First-principles data

Formula  Space group  Theory  Cell volume per atom [Å3/atom]
GaLaYZn  F-43m  r2SCAN  24.8
Pb4SSe3  R-3m  PET-MAD-S 1.6 (machine-learned potential)  28.9